DFT-r2SCAN run on a-InGaZnO4 (cooling rate 270 K/ps), O atom (bonded to 2 In and 1 Ga at 1.81 to 2.26 Å), defect-free, melt-quenched sample 1 (remark: such values missed their lab check; a learned potential made the glass) finished: ¹⁷O quadrupole coupling constant (C_Q) = 5.21 MHz, electric field gradient asymmetry parameter = 0.84